Calculated properties

At the r2SCAN+rVV10 level, AgCs2SbCl6 double perovskite shows a vibrational free energy F_vib at T = 50 K of 17 meV/atom, a vibrational free energy F_vib at T = 100 K of 8 meV/atom, a vibrational free energy F_vib at T = 200 K of -24 meV/atom, a vibrational free energy F_vib at T = 298 K of -68 meV/atom, a vibrational free energy F_vib at T = 600 K of -247 meV/atom and a vibrational free energy F_vib at T = 1000 K of -544 meV/atom.
At the r2SCAN meta-GGA level, ThCr2Si2-type Co2LaSi2 shows a vibrational free energy F_vib at T = 50 K of 42 meV/atom, a vibrational free energy F_vib at T = 100 K of 40 meV/atom, a vibrational free energy F_vib at T = 200 K of 26 meV/atom, a vibrational free energy F_vib at T = 298 K of 3 meV/atom, a vibrational free energy F_vib at T = 600 K of -110 meV/atom and a vibrational free energy F_vib at T = 1000 K of -318 meV/atom.
At the r2SCAN meta-GGA level, Sc2GeS4 [Pnma] shows a vibrational free energy F_vib at T = 50 K of 38 meV/atom, a vibrational free energy F_vib at T = 100 K of 35 meV/atom, a vibrational free energy F_vib at T = 200 K of 19 meV/atom, a vibrational free energy F_vib at T = 298 K of -7 meV/atom, a vibrational free energy F_vib at T = 600 K of -128 meV/atom and a vibrational free energy F_vib at T = 1000 K of -348 meV/atom.
At the r2SCAN meta-GGA level, hauerite (MnS2) [Pa-3] shows a vibrational free energy F_vib at T = 50 K of 39 meV/atom, a vibrational free energy F_vib at T = 100 K of 37 meV/atom, a vibrational free energy F_vib at T = 200 K of 22 meV/atom, a vibrational free energy F_vib at T = 298 K of -3 meV/atom, a vibrational free energy F_vib at T = 600 K of -121 meV/atom and a vibrational free energy F_vib at T = 1000 K of -337 meV/atom.